Computed values

freestanding (011)-oriented ZrO2 thin film 8 cation layers thick, cut from the ferroelectric orthorhombic Pca2_1 phase, ε_biaxial = -3%, 1 OH⁻(ads) on P+ and 1 H⁺(ads) on P− per cell of area 36 Å², polar axis ∥ [001]; r2SCAN on r2SCAN+rVV10 geometries (remark: not checked against measurements; it may have no barrier to the lower form; only metastable); surface energy (mean of both faces, relative to the equally strained crystal and free H2O at 0 K): 1.05 J/m2; energy relative to the bulk monoclinic (P21/c) phase without strain and free H2O at 0 K: 424.6 meV per cation